Computed values

| Crystal | Space group | Case | Theory | Remark | Result | lab value |
|---|---|---|---|---|---|---|
| Au2Zn2In | I4/mmm | (101) surface, 10.7 Å film | HSE06 hybrid DFT | - | work function φ 4.2 eV | - |
| PdNiAuIn2 | P3m1 | - | MACE-MPA-0 (machine-learned potential) | - | Voigt–Reuss–Hill shear modulus 34.89 GPa; VRH Young's modulus 93.79 GPa; elastic tensor component C11 143.1 GPa; elastic tensor component C12 87.39 GPa; elastic tensor component C13 61.24 GPa; elastic tensor component C33 199.8 GPa | - |
| L12 TaCo3 | Pm-3m | tin substituting for cobalt, sublattice concentration 1/24 | r2SCAN meta-GGA | - | substitution energy 1.0 eV | - |
| NbRu3Co2Al4(110) | P4mm | film thickness 8.5 Å | r2SCAN meta-GGA | - | work function φ 4.6 eV | - |
| Sc2Pd12BiSb | I4/mmm | - | MACE-MPA-0 (machine-learned potential) | - | Voigt–Reuss–Hill shear modulus 51.20 GPa; VRH Young's modulus 137.2 GPa; highest Γ-point phonon frequency of the simulation cell 204.4 cm⁻¹; ΔH_mix relative to ScPd6Sb (P4/mmm) and ScPd6Bi (P4/mmm) 0.657 meV/atom; Voigt-Reuss-Hill Poisson ratio ν_VRH 0.340; polycrystalline P-wave velocity 4.478 km/s | - |
| SrGeS3 | Pm-3m | - | WC | - | average volume per atom 22 Å³ per atom | - |
| ordered InSbSe1.5Te1.5 | P1 | nanosheet, 2L | rVV10 | - | near-Fermi-level density of states (DOS, window half-width ≈ 0.2 eV) 0.299 states/eV per atom | - |
| Ag2CdP2S6 | - | neutral P-on-S antisite in a sheet, 33-atom cell | r2SCAN meta-GGA | - | net magnetic moment of the simulation cell (spin only) 1 μB; largest atomic spin magnetic moment 0.337 μB | - |
| ordered Sr0.75Ca0.25O | Pm-3m | - | HSE06 hybrid DFT | - | conduction-band effective mass 0.52 m_e | - |
| ordered BaTa0.5Nb0.5O3 | Fm-3m | - | WC | - | near-Fermi-level density of states (DOS, window half-width ≈ 0.4 eV) 0.265 states/eV per atom | - |
| VTa2NbC4 | R-3m | - | HSE06 hybrid DFT | - | computed Eg 0.0 eV | - |
| ordered BaSe0.25Te0.75 | Cmmm | antimony substituting for selenium, sublattice concentration 1/4 | HSE06 hybrid DFT | doubtful: it includes the strain energy of another functional's geometry | substitution energy 3.1 eV | - |
| NaInGe | F-43m | Hg substituting for Na, 1 in 8 | SevenNet-0 (machine-learned potential) | - | substitution energy 0.7 eV | - |
| Ca2MgNi4Sb3 | P-4m2 | neutral antimony vacancy (5-fold site), cell size N_atoms = 30 | r2SCAN+rVV10 | - | near-Fermi-level density of states (DOS, window half-width ≈ 0.4 eV) 0.661 states/eV per atom | - |
| scrutinyite-type tin dioxide | - | tungsten substituting for tin, sublattice concentration 1/8 | r2SCAN meta-GGA | - | cell parameter a 4.717 Å; unit cell dimension b 5.734 Å; unit-cell parameter c 5.268 Å; mean distance between the dopant and its 6 nearest neighbours 2.029 Å; change in average atomic volume 0.083 % | - |
| SrPd2InSn | - | (100) surface slab, around 9 Å in thickness, indices relative to the ordered structure's axes, outermost Sn exchanged for Ge | r2SCAN meta-GGA | - | work function φ 3.7 eV | - |
| Ga3B2P5 | R3m | neutral gallium vacancy (site 1 of 3), cell size N_atoms = 30 | r2SCAN+rVV10 | - | computed maximum bandgap in the neighbourhood of the Fermi energy 0.221 eV; computed E_gap (HOMO-LUMO) 0.000 eV | - |
| Ti2In | I4/mmm | lead substituting for indium, sublattice concentration 1/9 | HSE06 hybrid DFT | - | substitution energy 0.3 eV | - |
| FeCoSi | Pnma | - | HSE06 hybrid DFT | - | magnetization M 1.3 μ_B/atom | - |
| InSiO3(11-20) | P-31m | film thickness 9.5 Å | mBEEF | - | E_vac − E_CBM 4.7 eV | - |
| chalcopyrite copper aluminum disulfide | - | molybdenum substituting for copper, sublattice concentration 1/8 | DD-RSH-CAM | - | computed maximum bandgap in the neighbourhood of the Fermi energy 2.083 eV; computed E_gap (HOMO-LUMO) 2.083 eV; net magnetic moment of the simulation cell (spin only) 5 μB; largest atomic spin magnetic moment 3.159 μB | undoped CuAlS2 (chalcopyrite, I-42d): band gap 3.49 eV |
| GdBiS3 | Cm | - | GGA-PBEsol | - | largest atomic spin magnetic moment 6.764 μB | - |
| YRu2GeSi(100) | I4mm | film thickness 4.2 Å | DFT-LDA | - | near-Fermi-level density of states (DOS, window half-width ≈ 0.2 eV) 0.931 states/eV per atom | - |
| Mg2Cd3HgS6 | Cm | bismuth substituting for sulfur (next to 3 Cd and 1 Mg), sublattice concentration 1/18 | WC | doubtful: it includes the strain energy of another functional's geometry | substitution energy 3.2 eV | - |